With PET-OMat-S (machine-learned potential), we obtain for NbSi5C6 (P3m1) a C$_{44}$ of 69.13 GPa, a Poisson's ratio (Voigt–Reuss–Hill average) of 0.255, an isotropic aggregate V$_P$ of 9.672 km s⁻¹, a shear sound speed (polycrystalline) of 5.544 km s⁻¹ and a Debye temperature Θ$_D$ from the average sound velocity of 821.3 K. With PET-MAD-S 1.6 (machine-learned potential), we obtain for tetragonal TiRhCu$_2$ (P4/mmm) a C$_{44}$ of 97.69 GPa, a Poisson's ratio (Voigt–Reuss–Hill average) of 0.323, an isotropic aggregate V$_P$ of 5.386 km s⁻¹, a shear sound speed (polycrystalline) of 2.752 km s⁻¹ and a Debye temperature Θ$_D$ from the average sound velocity of 389.6 K. With PET-OMAD-S (machine-learned potential), we obtain for Li3YP2 (P-3m1) a C$_{44}$ of 52.28 GPa, a Poisson's ratio (Voigt–Reuss–Hill average) of 0.180, an isotropic aggregate V$_P$ of 6.592 km s⁻¹, a shear sound speed (polycrystalline) of 4.118 km s⁻¹ and a Debye temperature Θ$_D$ from the average sound velocity of 540.5 K. With PET-MAD-S 1.6 (machine-learned potential), we obtain for tetragonal LaCuIn$_3$ (I4mm) a C$_{44}$ of 37.95 GPa, a Poisson's ratio (Voigt–Reuss–Hill average) of 0.294, an isotropic aggregate V$_P$ of 3.944 km s⁻¹, a shear sound speed (polycrystalline) of 2.129 km s⁻¹ and a Debye temperature Θ$_D$ from the average sound velocity of 247.2 K. Calculations on HfNbCS (P-6m2) with PET-MAD-S 1.6 (machine-learned potential) yield a C$_{44}$ of 126.7 GPa, a Poisson's ratio (Voigt–Reuss–Hill average) of 0.239, an isotropic aggregate V$_P$ of 5.880 km s⁻¹, a shear sound speed (polycrystalline) of 3.442 km s⁻¹ and a Debye temperature Θ$_D$ from the average sound velocity of 467.3 K. With MACE-MPA-0 (machine-learned potential), we obtain for K2Cs2OIBr (I4mm) a C$_{44}$ of 0.99 GPa and a Poisson's ratio (Voigt–Reuss–Hill average) of 0.330. With PET-OMAD-S (machine-learned potential), we obtain for tetragonal SnGeSi$_6$ (P-42m) a C$_{44}$ of 51.57 GPa, a Poisson's ratio (Voigt–Reuss–Hill average) of 0.271, an empirically estimated Vickers hardness of 6.256 GPa, an isotropic aggregate V$_P$ of 6.217 km s⁻¹, a shear sound speed (polycrystalline) of 3.484 km s⁻¹ and a Debye temperature Θ$_D$ from the average sound velocity of 412.7 K. Calculations on tetragonal V$_2$Os$_3$ (I4/mmm) with PET-OMat-S (machine-learned potential) yield a C$_{44}$ of 106.3 GPa, a Poisson's ratio (Voigt–Reuss–Hill average) of 0.324, an isotropic aggregate V$_P$ of 5.186 km s⁻¹, a shear sound speed (polycrystalline) of 2.644 km s⁻¹ and a Debye temperature Θ$_D$ from the average sound velocity of 365.0 K. With PET-OMat-S (machine-learned potential), we obtain for GaAlAsBi (R3m) a C$_{44}$ of 24.34 GPa, a Poisson's ratio (Voigt–Reuss–Hill average) of 0.268, an isotropic aggregate V$_P$ of 3.801 km s⁻¹, a shear sound speed (polycrystalline) of 2.141 km s⁻¹ and a Debye temperature Θ$_D$ from the average sound velocity of 232.3 K. Calculations on tetragonal LiAgAl$_2$Te$_4$ (I-4) with PET-OMAD-S (machine-learned potential) yield a C$_{44}$ of 20.39 GPa, a Poisson's ratio (Voigt–Reuss–Hill average) of 0.327, an isotropic aggregate V$_P$ of 3.449 km s⁻¹, a shear sound speed (polycrystalline) of 1.748 km s⁻¹ and a Debye temperature Θ$_D$ from the average sound velocity of 188.6 K. With MACE-MPA-0 (machine-learned potential), we obtain for hexagonal Ta$_2$Nb$_3$C$_2$N$_3$ (P-6m2) a C$_{44}$ of 76.45 GPa, a Poisson's ratio (Voigt–Reuss–Hill average) of 0.340, an isotropic aggregate V$_P$ of 6.993 km s⁻¹, a shear sound speed (polycrystalline) of 3.440 km s⁻¹ and a Debye temperature Θ$_D$ from the average sound velocity of 514.2 K. Calculations on tetragonal PtRhAl$_2$ (I4/mmm) with PET-OMat-S (machine-learned potential) yield a C$_{44}$ of 86.70 GPa, a Poisson's ratio (Voigt–Reuss–Hill average) of 0.316, an isotropic aggregate V$_P$ of 5.324 km s⁻¹, a shear sound speed (polycrystalline) of 2.761 km s⁻¹ and a Debye temperature Θ$_D$ from the average sound velocity of 380.9 K.